With DFT-r2SCAN, we obtain for CaZnSn (C2/m, No. 12) a D(E) averaged from about 0.2 eV below to about 0.2 eV above EF of 0.317 states/eV per atom, a direction-averaged Drude plasma frequency of 3.267 eV and a direction-averaged ρλ of 26.71 10⁻¹⁶ Ω m².
With vdW-DF3-opt1, we obtain for Sc3Sn (P63/mmc) (on the lattice of Ti3Sn) a D(E) averaged from about 0.2 eV below to about 0.2 eV above EF of 1.540 states/eV per atom.
With WC, we obtain for TiCoGe (P-62m, No. 189) (+1.2% biaxial strain in the (0001) plane) (remark: doubtful: the average over energy may be far from the value at the Fermi level itself, and can even change the other way) a D(E) averaged from about 0.2 eV below to about 0.2 eV above EF of 0.820 states/eV per atom.
With DFT-HSE06, we obtain for W2P (I4/mcm, No. 140) a D(E) averaged from about 0.2 eV below to about 0.2 eV above EF of 0.539 states/eV per atom.
With DFT-PBEsol, we obtain for Sc2NiTl (P4/mmm, No. 123) a D(E) averaged from about 0.2 eV below to about 0.2 eV above EF of 0.624 states/eV per atom, a mean Fermi speed of 4.541 10⁵ m/s, a Voigt–Reuss–Hill shear modulus of 43.11 GPa, an E_VRH of 111.8 GPa, an elastic tensor component C11 of 158.8 GPa and an elastic tensor component C12 of 50.04 GPa.
With DFT-r2SCAN, we obtain for Co4Al3Si (P4/mmm, No. 123) a D(E) averaged from about 0.2 eV below to about 0.2 eV above EF of 0.306 states/eV per atom, a spin polarization ratio near the Fermi energy of 56.66 %, a Voigt–Reuss–Hill shear modulus of 120.9 GPa, an E_VRH of 302.1 GPa, an elastic tensor component C11 of 324.0 GPa and an elastic tensor component C12 of 139.1 GPa.
Calculations on NbCo2Cu (Fm-3m, No. 225) (+1.5% biaxial strain in the (001) plane) with DFT-HSE06 yield a D(E) averaged from about 0.2 eV below to about 0.2 eV above EF of 0.182 states/eV per atom, a mean Fermi speed of 3.685 10⁵ m/s, a strain-induced change in total energy of 4.364 meV per atom and an average of the two in-plane principal stresses (tension taken as positive) of 3.776 GPa.
With DFT (LDA), we obtain for Nb5Ni (Cmmm, No. 65) a D(E) averaged from about 0.2 eV below to about 0.2 eV above EF of 1.004 states/eV per atom.
With SCAN+rVV10, we obtain for C15 Laves phase TaV2 (+0.8% biaxial strain in the (111) plane) a D(E) averaged from about 0.2 eV below to about 0.2 eV above EF of 1.443 states/eV per atom, a strain-induced change in total energy of 0.293 meV per atom and an average of the two in-plane principal stresses (tension taken as positive) of 0.875 GPa.
Calculations on ZrV5O3 (P31m, No. 157) (on the lattice of ZrAg5O3) with vdW-DF2 yield a D(E) averaged from about 0.2 eV below to about 0.2 eV above EF of 1.261 states/eV per atom, a spin polarization ratio near the Fermi energy of 32.87 % and a maximum local spin moment of 2.063 Bohr magnetons.
Calculations on WRuAl2 (I4/mmm) with DFT-r2SCAN yield a D(E) averaged from about 0.2 eV below to about 0.2 eV above EF of 0.663 states/eV per atom, a mean Fermi speed of 5.622 10⁵ m/s, a direction-averaged Drude plasma frequency of 6.490 eV, an intraband plasma frequency ωp (E ∥ ab) of 6.623 eV, an intraband plasma energy for polarisation parallel to the c axis of 6.217 eV and a direction-averaged ρλ of 7.233 10⁻¹⁶ Ω m².
Calculations on ScHfMo4 (F-43m, No. 216) (at 10 GPa) with r2SCAN+SOC yield a D(E) averaged from about 0.2 eV below to about 0.2 eV above EF of 0.678 states/eV per atom.
With LDA+SOC, we obtain for RhAg4 (I4/m, No. 87) a D(E) averaged from about 0.2 eV below to about 0.2 eV above EF of 0.515 states/eV per atom.
Calculations on ZrTaRu2 (P4/mmm) with rev-vdW-DF2 yield a D(E) averaged from about 0.2 eV below to about 0.2 eV above EF of 0.854 states/eV per atom and a mean Fermi speed of 3.286 10⁵ m/s.
Calculations on TiP-type ZrAs (+5.4% shear strain between [11-20] and [0001]) with WC yield a D(E) averaged from about 0.2 eV below to about 0.2 eV above EF of 0.325 states/eV per atom.
With DFT-HSE06, we obtain for CsBiN (C2/m, No. 12) (+2% biaxial strain in the (010) plane, other dimensions held) (remark: doubtful: it relaxed to a cell whose proportions differ from the given one's by over 8%) a D(E) averaged from about 0.2 eV below to about 0.2 eV above EF of 0.506 states/eV per atom, a strain-induced change in total energy of 1.408 meV per atom and an average of the two in-plane principal stresses (tension taken as positive) of 0.266 GPa.
Calculations on Rb2CrBr4 (I4/mmm) with r2SCAN+rVV10 yield a D(E) averaged from about 0.2 eV below to about 0.2 eV above EF of 0.115 states/eV per atom, a spin polarization ratio near the Fermi energy of 100 % and a maximum local spin moment of 3.761 Bohr magnetons.
With DFT (LDA), we obtain for Ti3AlB4 (Pmmm) a D(E) averaged from about 0.2 eV below to about 0.2 eV above EF of 0.397 states/eV per atom.
Calculations on Ti3In2 (R-3m, No. 166) with DFT (LDA) yield a D(E) averaged from about 0.2 eV below to about 0.2 eV above EF of 1.164 states/eV per atom, a spin polarization ratio near the Fermi energy of -15.48 % and a maximum local spin moment of 0.458 Bohr magnetons.
With optB86b-vdW, we obtain for HfAgZn2 (F-43m) a D(E) averaged from about 0.2 eV below to about 0.2 eV above EF of 0.363 states/eV per atom and a mean Fermi speed of 6.716 10⁵ m/s.
With DFT-HSE06, we obtain for Y2ZnSi2 (Immm, No. 71) a D(E) averaged from about 0.2 eV below to about 0.2 eV above EF of 0.533 states/eV per atom, a Voigt–Reuss–Hill shear modulus of 62.03 GPa, an E_VRH of 150.2 GPa, a VRH Poisson's ratio of 0.211, a polycrystalline longitudinal sound velocity of 5.887 km/s and a S-wave velocity of the polycrystalline material of 3.563 km/s.
With DFT-PBEsol, we obtain for SmGaSe2 (Pm) a D(E) averaged from about 0.2 eV below to about 0.2 eV above EF of 2.200 states/eV per atom, a mean Fermi speed of 0.738 10⁵ m/s, a spin polarization ratio near the Fermi energy of 86.37 % and a maximum local spin moment of 5.430 Bohr magnetons.
Calculations on Hf2ZrTiN2 (Amm2, No. 38) with DFT-HSE06 yield a D(E) averaged from about 0.2 eV below to about 0.2 eV above EF of 0.355 states/eV per atom.
With DFT-PBEsol, we obtain for ScRhCu2 (I4/mmm, No. 139) a D(E) averaged from about 0.2 eV below to about 0.2 eV above EF of 0.304 states/eV per atom, a mean Fermi speed of 4.612 10⁵ m/s, a Voigt–Reuss–Hill shear modulus of 66.31 GPa, an E_VRH of 173.9 GPa, an elastic tensor component C11 of 211.6 GPa and an elastic tensor component C12 of 144.5 GPa.
Calculations on Ba2CuAl2 (R-3m, No. 166) with OFR2 yield a D(E) averaged from about 0.2 eV below to about 0.2 eV above EF of 0.881 states/eV per atom.
Calculations on SrAu5 (F-43m, No. 216) with r2SCAN+rVV10 (remark: doubtful) yield a D(E) averaged from about 0.2 eV below to about 0.2 eV above EF of 0.339 states/eV per atom.
Calculations on Co3PtN (Pm-3m, No. 221) (-2% biaxial strain in the (001) plane) with DFT (LDA) yield a D(E) averaged from about 0.2 eV below to about 0.2 eV above EF of 1.069 states/eV per atom, a spin polarization ratio near the Fermi energy of -63.89 % and a maximum local spin moment of 1.479 Bohr magnetons.
With DFT (LDA), we obtain for Ta4W5 (P-3m1, No. 164) a D(E) averaged from about 0.2 eV below to about 0.2 eV above EF of 0.547 states/eV per atom.
With DFT-PBEsol, we obtain for TiTaAl2 (P2/m) a D(E) averaged from about 0.2 eV below to about 0.2 eV above EF of 0.901 states/eV per atom and a mean Fermi speed of 2.832 10⁵ m/s.
Calculations on W2CrSi2C5 (P3m1, No. 156) with DFT-r2SCAN yield a D(E) averaged from about 0.2 eV below to about 0.2 eV above EF of 0.309 states/eV per atom, a spin polarization ratio near the Fermi energy of -20.37 % and a maximum local spin moment of 1.699 Bohr magnetons.
Calculations on Y3Au2In (P4/mmm) (+2% biaxial strain in the (100) plane, other dimensions held) with DFT-PBEsol yield a D(E) averaged from about 0.2 eV below to about 0.2 eV above EF of 0.673 states/eV per atom, a strain-induced change in total energy of 9.996 meV per atom and an average of the two in-plane principal stresses (tension taken as positive) of 3.277 GPa.
With DFT-PBEsol, we obtain for Nb4Co3Ir (I4/mmm, No. 139) (-4.5% uniaxial strain along [110], other dimensions held) a D(E) averaged from about 0.2 eV below to about 0.2 eV above EF of 0.895 states/eV per atom, a strain-induced change in total energy of 26.47 meV per atom and a uniaxial stress (+ tensile, − compressive) of -13.84 GPa.